Simulation summary

Compound & Space group & Case & Functional & Result \\
\hline
Cd$_{2}$SnPbGe$_{2}$P$_{2}$As$_{2}$ & P1 & - & vdW-DF2 & V/N 28.5 Å3/atom \\
ZnGeO$_{3}$ & R32 & fixed ZnSnO$_{3}$ cell & r²SCAN & mean nearest-neighbor separation 1.963 Å; ⟨d$_{NN}$⟩ (Ge site, 6-fold coordination) 1.990 Å \\
ZnAgVO$_{4}$ & I$\bar{4}$ & - & GGA-PBEsol & V/N 14.9 Å3/atom \\
LiCdP & P6$_{3}$mc & - & optPBE-vdW & m$_{h}$* (harmonic average over directions) 0.114 mₑ \\
BaO6Se2Sr & R-3, rhombohedral & - & r2SCAN+D4 & electron effective mass m* 2.20 mₑ \\
chalcopyrite-type CuPN$_{2}$ & - & +1.5% uniaxial deformation along [110] & r²SCAN & avg. transverse strain ε$_{T}$ -0.393 % \\
CsSrAs & P4/nmm & - & PET-OMAD-S (machine-learned potential) & min. optical phonon freq. at Γ (imag. as negative) 29.21 1/cm; average lattice thermal conductivity at 300 K 0.977 W/(m·K); phonon thermal conductivity κ$_{ph}$ in the plane normal to c at 300 K 1.187 W/(m·K); c-axis κ$_{lat}$ at 300 K 0.557 W/(m·K); mean phonon thermal conductivity κ$_{ph}$ at 300 K, excluding phonon-isotope scattering 0.978 W/(m·K) \\
La$_{2}$PdCu & Amm2 & - & r²SCAN & formation energy -0.49 eV atom⁻¹ \\
Ti$_{6}$Al$_{2}$N & P$\bar{3}$m1 & - & PET-OMat-S (machine-learned potential) & compression modulus 126 GPa \\
K$_{6}$B$_{2}$Sb$_{3}$As & P1 & - & GGA-PBEsol & mean electronic dielectric constant ε$_{∞}$ 5.537; n$_{∞}$ (orientational average) 2.353 \\
K$_{2}$Li$_{2}$TiSe$_{4}$ & C222 & - & B3LYP & computed bandgap 3.08 eV \\
KLaSTe & R3m & - & GGA-PBEsol & formation energy -1.66 eV atom⁻¹ \\